Calculated properties

1. Ca2RhPdSn4 (space group #38), neutral Ca-on-Rh antisite, 32-atom cell, from the pure elements: r2SCAN+SOC (remark: doubtful: it includes the strain energy of another functional's geometry) energy of formation 2.14 eV
2. Fe5Al2(0001) surface (space group #166), 11.6 Å film: HSE06 hybrid DFT electronic density of states near the Fermi level (within about 0.2 eV) 0.333 states/eV per atom, spin polarization near EF -40.42 %, maximum local spin moment 2.983 μ_B
3. Zr3Ir2PdAl3 (space group #189): r2SCAN meta-GGA cell parameter a 7.135 Å, lattice parameter c 3.557 Å, calculated density 8.952 g/cm3, mean distance to the closest neighbouring atom 2.665 Å, closest atom–atom distance 2.556 Å
4. TaMoB(001) surface (space group #63), 6.3 Å film: BEEF-vdW electron work function 4.11 eV
5. Na2CrF4(010) surface (space group #14), 18.7 Å film: PBEsol+DMFT largest persistent d-electron local moment in the paramagnet 3.924 μ_B, largest instantaneous d-electron local moment 3.951 μ_B
6. Na2UO4 (space group #55): HSE06 hybrid DFT theoretical band-gap energy 3.89 eV
7. TaAl(100) surface (space group #141), 9.8 Å film: r2SCAN+SOC electronic density of states near the Fermi level (within about 0.2 eV) 0.667 states/eV per atom
8. Sr2Pt6BSb (space group R-3m), C substituting for B, 1 in 4: PET-MAD-S 1.6 (machine-learned potential) ΔE_sub 1.96 eV
9. La3ScZn4 (space group P4/mmm): DFT (PBEsol) cell volume per atom 23.1 A^3/atom
10. NbWMo2C2 (space group P21), neutral Mo vacancy (site 1 of 2), 24-atom cell, from the pure elements: vdW-DF-C09 (remark: doubtful: it includes the strain energy of another functional's geometry) energy of formation 3.58 eV
11. Sc3PdAg2(101) surface (space group #123), 9.5 Å film: HISS theoretical band-gap energy 0.00 eV
12. Y3Pd2Ga (space group P4/mmm): r2SCAN meta-GGA electronic density of states near the Fermi level (within about 0.4 eV) 0.541 states/eV per atom
13. Hf2Zr2VS10 (space group #156), Cl-for-S substitution (site 2 of 10), 1 in 30: rVV10 ΔE_sub -0.44 eV
14. MgZr2Ir3 (space group #123), Ru-for-Ir substitution (next to 6 Ir, 4 Mg and 4 Zr), 1 in 12: r2SCAN+rVV10 electronic density of states near the Fermi level (within about 0.4 eV) 0.451 states/eV per atom
15. B2 LaTl: MS-B86bl electronic density of states near the Fermi level (within about 0.4 eV) 0.832 states/eV per atom
16. Pd6CuGa (space group P4/mmm), neutral Cu vacancy, 32-atom cell: r2SCAN meta-GGA electronic density of states near the Fermi level (within about 0.4 eV) 0.880 states/eV per atom
17. Cs2OsO2F4 (space group C2/m): DFT (PBEsol) arithmetic mean of the Voigt and Reuss shear moduli 10.27 GPa, Hill Young's modulus EH 26.66 GPa, νH 0.298, polycrystalline longitudinal sound velocity 2.525 km/s, isotropic aggregate VS 1.354 km/s
18. TaW2Mo (space group #123), Sc-for-Ta substitution, 1 in 8: optB88-vdW electronic density of states near the Fermi level (within about 0.4 eV) 0.484 states/eV per atom
19. AgBr3(11-20) surface (space group #166), 8.4 Å film: DFT-LDA valence band maximum below the vacuum level 6.56 eV
20. Au6InSb (space group #187): MACE-MPA-0 (machine-learned potential) heat of formation -0.03 eV per atom
21. Os2B3 (space group P63/mmc), (10-10) surface, 5.1 Å film: r2SCAN meta-GGA E_surf 2.77 J m-2
22. W3Si4 (space group #139), Zn-for-Si substitution (10-fold site), 5% Zn: r2SCAN meta-GGA cell parameter a 3.187 Å, lattice parameter c 19.01 Å, average nearest-neighbor distance at the 10-coordinate dopant site 2.635 Å, volumetric strain based on volume per atom 0.330 %
23. Na2ZnPH(100) surface (space group #11), 12.0 Å film: HSE06 hybrid DFT CBM depth below vacuum 0.92 eV
24. TeOSe (space group #11): r2SCAN+D3(BJ) cell volume per atom 20.6 A^3/atom
25. MoCrPt14 (space group #123), neutral Cr-on-Pt antisite (site 3 of 5), 32-atom cell, from the pure elements: optB86b-vdW (remark: doubtful: it includes the strain energy of another functional's geometry) energy of formation -1.32 eV
26. MoAs2 (space group #12), Si-for-Mo substitution, 1 in 12: DFT (PBEsol) ΔE_sub 2.71 eV
27. RhPtGe (space group F-43m), Ni substituting for Rh, 1 in 8: r2SCAN-L electronic density of states near the Fermi level (within about 0.4 eV) 0.334 states/eV per atom
28. BaCa4Te2Se3 (space group #8): AK13 directional harmonic mean hole mass ⟨1/mh*⟩⁻¹ 0.624 m_e
29. Ca2ScMoO6 (space group #12): HSE06 hybrid DFT electronic density of states near the Fermi level (within about 0.4 eV) 0.006 states/eV per atom, maximum local spin moment 0.601 μ_B
30. AgHg3BiO6 (space group #167): SevenNet-l3i5+D3(BJ) (machine-learned potential) (remark: doubtful: the cell is unstable against strain in DFT) elastic stiffness coefficient c44 18.83 GPa, νH 0.347, polycrystalline longitudinal sound velocity 2.976 km/s, isotropic aggregate VS 1.440 km/s, Debye temperature from elastic wave velocities 189.9 K
31. PtPd3Cu3 (space group #148): MS0 electronic density of states near the Fermi level (within about 0.4 eV) 0.895 states/eV per atom
32. CaAl2Te4, (100) film, about 12 Å thick (on the ordered crystal's own axes), with Se for the outermost Te: HSE06 hybrid DFT CBM depth below vacuum 3.50 eV